DFT results

formula, system, functional, remark, result
amorphous Al2O3 with 7.2 OH per nm², "reaction [C5H7O2]* + Mo(PhEt)2 → [C5H7O2]Mo(PhEt)* + PhEt (Mo(PhEt)2 = bis(ethylbenzene)molybdenum) at a full inhibitor layer of acetylacetone (enol) (bound by Hacac + OH* → C5H7O2* + H2O; 3.6 per nm²), 1.11 nm² cell", optB88-vdW//r2SCAN+rVV10, not checked against measurements; one patch of a glass that a learned potential made; the slab has a lower form, "ΔE, separated reactants → separated products 1.07 eV"
hydroxylated m-ZrO2(-111) with 4.5 bridging OH/nm², "reaction HfCp2Me2 → Hf(C5H5)2Me* + Me* (HfCp2Me2 = bis(cyclopentadienyl)dimethylhafnium), 1.33 nm² supercell", rev-vdW-DF2//r2SCAN+rVV10, not checked against measurements, reaction energy to the adsorbed products relative to the separated reactants (annealed surface) -0.98 eV
"hydrogenated amorphous silicon, with 10% H (modelled as H12Si108)", "reaction Si-Si + HF → Si-F + H-Si of one molecule with one Si-Si bond, at one 2.49 Å bond picked for a low transition state, with the attacked Si bonded to 4 Si, and the leaving Si to 4 Si at angles of 82°, 111° and 132° to the bond", rev-vdW-DF2 on r2SCAN+rVV10 geometries, the same calculation in r2SCAN+rVV10 missed its lab check on reaction energies; a learned potential made the glass; some cells of the glass have a lower form, reaction energy relative to the gas-phase molecule and the pristine glass (negative = exothermic) -1.43 eV
TiNI2* → TiI2* + N* on TiN(100) (N/Ti-terminated), -, optB88-vdW//rev-vdW-DF2, this method puts whole depositions too far uphill, reaction energy for separately adsorbed reactants and products 2.91 eV
cyclo[C(CH3)(O)CHCHCHCH](ads) → CH3C(O)CHCHCHCH(ads) on Rh(111), -, rev-vdW-DF2, not checked against measurements, reaction energy for separately adsorbed reactants and products -0.39 eV
bimolecular step Ti(N(CH3)2)2Cl2(ad) + AlCl2(ad) → Ti(N(CH3)2)2Cl(ad) + AlCl3(ad) on the Al-terminated γ-TiAl(110) slab, -, rev-vdW-DF2, this method puts whole depositions too far uphill, reaction energy for separately adsorbed reactants and products 0.10 eV
the reaction RuH2(PF3)2* → RuH(PF3)2* + H* on Al-terminated RuAl(100), -, r2SCAN+rVV10//rev-vdW-DF2, this method puts whole depositions too far uphill, reaction energy for separately adsorbed reactants and products 0.91 eV
the reaction chain-C6* → CCCC* + C2* on Ni-terminated δ-Ni2Si(100) (axes b < a < c), chain-C6: a chain of bare carbon atoms, optB88-vdW//rev-vdW-DF2, not checked against measurements, reaction energy for separately adsorbed reactants and products 0.59 eV
"TiSi(210) surface reaction CH2NH2* → CH2NH* + H* (Si-terminated slab, cell edges b < c < a)", -, rev-vdW-DF2, not checked against measurements, reaction energy for separately adsorbed reactants and products -0.03 eV
clean (110) surface of tungsten, "reaction SiMe3Cl → SiMe3* + Cl* (SiMe3Cl = chlorotrimethylsilane), 1.13 nm² supercell", rev-vdW-DF2//r2SCAN+rVV10, not checked against measurements, reaction energy to the adsorbed products relative to the separated reactants (annealed surface) -2.15 eV
SiF_ads + H_ads -> HF_ads + Si_ads on t-WSi2(112) (Si-terminated), -, RPBE//rev-vdW-DF2, not checked against measurements; the surface itself rearranges, reaction energy for separately adsorbed reactants and products 1.35 eV
the reaction MoH2* → MoH* + H* on Mo(110), -, rev-vdW-DF2, this method puts whole depositions too far uphill, reaction energy for separately adsorbed reactants and products 0.00 eV
dissociation step *CH2CCC → *CH2C + *C2 on the (100) facet of CoSi terminated by both Co and Si, -, RPBE//rev-vdW-DF2, not checked against measurements, reaction energy for separately adsorbed reactants and products 0.63 eV
formation of MoO2(NH)Br* and HBr* from MoO2(NH)Br2* and H* on the (001) facet of β-Mo2N terminated by both molybdenum and nitrogen, -, rev-vdW-DF2, this method puts whole depositions too far uphill; the program warned about an electronic state, reaction energy for separately adsorbed reactants and products 0.81 eV
elementary step CHCHCCH2O* + * → CCHCCH2O* + H* on Ru(10-11), -, rev-vdW-DF2, not checked against measurements, reaction energy for separately adsorbed reactants and products -0.13 eV
the reaction Al(CH3)Cl* → AlCl* + CH3* on Al/Rh-terminated RhAl(110), -, RPBE//rev-vdW-DF2, this method puts whole depositions too far uphill, reaction energy for separately adsorbed reactants and products 0.16 eV